(112̄0) hexagonal Ti₄AuZnC₂ surface (P6̄m2), 7.6 Å film | DFT-PBEsol | surface energy γ: 2.2 J/m^2
HfTa3Sb4 (R3) | PET-OMat-S (machine-learned potential) | average volume per atom: 21 A^3/atom
Ag4Cu (C2/c), (001) surface, 9.2 Å film | EAM (force field) | surface energy γ: 1.0 J/m^2
SrCuBi (P63/mmc), (11-20) surface, 4.6 Å film | HSE12 | theoretical band gap Eg: 1.5 eV
NiC2O4 (P21/c) | DFT-PBEsol (remark: not the ground state) | theoretical maximum bandgap in the neighbourhood of the Fermi energy: 0.401 eV | theoretical E_LUMO − E_HOMO: 0.401 eV
tetragonal Sb₂Ga₂O₄SeS (I4mm) | DFT-PBEsol | average volume per atom: 16 A^3/atom
monoclinic SnMoSe₃Te (Pm), freestanding sheet, 1 layer | DFT-r2SCAN (remark: doubtful: it includes the strain energy of another functional's geometry) | heat of formation: -0.2 eV per atom
(112̄0) rhombohedral ordered Mg₀.₈Zn₀.₂Se surface (R3m), 8.3 Å film | SCAN | ionization potential (IP): 6.3 eV